| Formula | Space group | Case | Method | Remark | Result |
|---|---|---|---|---|---|
| La2Rh2Pd | P4/mbm | (100) surface, 11.0 Å film | DFT-PBEsol | - | workfunction 3.19 eV |
| LaFeIrSi2 | I-4m2 | (100) surface, 12.2 Å film | DFT-r2SCAN | doubtful | average nearest-neighbor distance 2.494 Å; z_max − z_min of the slab's atomic positions 10.58 Å; shortest interatomic distance d_min 2.321 Å |
| monoclinic MgAu₂F₈ | C2/m, No. 12 | - | DFT (LDA) | doubtful | CBM effective mass 1.22 mₑ |
| hexagonal YScPt (10-10) | P-62m, No. 189 | slab thickness = 6.1 Å | r2SCAN+SOC | - | electronic DOS in a window of about ±0.2 eV centered on the Fermi energy 1.309 states/eV per atom |
| Ag2TeS2Se | Cc | Po substituting for Te, 1 in 8 | DFT-PBEsol | - | energy of substitution 0.00 eV |
| monoclinic CaBi₂O₄ (110) | C2/m, No. 12 | slab thickness = 13.3 Å | DFT-PBEsol | - | E_vac − E_VBM 5.57 eV |
| monoclinic Sr₂Bi₂O₂S₃ | C2/m, No. 12 | - | DFT-HSE06 | - | calculated band gap 2.13 eV |
| rhombohedral Sc₄Rh₂NiGa (10-10) | R-3m, No. 166 | slab thickness = 5.2 Å | DFT-HSE06 | - | calculated band gap 0.00 eV |